Compound  Symmetry  Functional  Remark  Net moment [μB/atom]
LaMn2ThTe8  P4mm, #99  r2SCAN+rVV10  -  0.00
CdZnP4  Pc  HSEsol  -  0.00
ZnO2  Pa-3  HSE06  -  0.00
Fe5O6  P-1, #2  r2SCAN+U  -  0.00
SrSn2Sb2  R-3m, #166  rev-vdW-DF2  -  0.00
ZnPbP8  P21/m, #11  r²SCAN  -  0.00
Sr6NdAl7O18  R-3, #148  r²SCAN  4f moments left out  0.00
KRh2VO6  Cmc21, #36  r2SCAN+U  -  0.00